First-principles data

orthorhombic Ga2Cu4AuAgTe8 (space group Imm2) was studied in BEEF-vdW (remark: doubtful: it includes the strain energy of another functional's geometry), where its ΔE_mix vs. Amm2 AuCu2GaTe4 and Amm2 AgCu2GaTe4 equals -0.303 meV atom⁻¹.